Calculated properties

Within r2SCAN, V5S8 (C2/m) (at 600 K) is found to have a phononic part of the thermal conductivity for heat flow along the crystallographic a axis of 2.4 W/m·K, a b-direction phonon thermal conductivity kph of 3.4 W/m·K and a phonon thermal conductivity parallel to c of 2.9 W/m·K.
Within r2SCAN, BiZrO4 (P-1) (at 600 K) is found to have a phononic part of the thermal conductivity for heat flow along the crystallographic a axis of 1.7 W/m·K, a b-direction phonon thermal conductivity kph of 1.6 W/m·K and a phonon thermal conductivity parallel to c of 1.5 W/m·K.
Within r2SCAN, rhodium(III) fluoride (R-3c) (evaluated at temperature T = 600 K) is found to have a phononic part of the thermal conductivity for heat flow along the crystallographic a axis of 9.6 W/m·K, a b-direction phonon thermal conductivity kph of 9.6 W/m·K and a phonon thermal conductivity parallel to c of 15 W/m·K.
Cu2Cr3SnS8 (R-3m) (at 300 K) was studied in r2SCAN (remark: metallic, and in good metals electrons carry most of the heat; the lattice part leaves out scattering by electrons, so may be too high), where its phononic part of the thermal conductivity for heat flow along the crystallographic a axis equals 12 W/m·K, its b-direction phonon thermal conductivity kph equals 12 W/m·K and its phonon thermal conductivity parallel to c equals 13 W/m·K.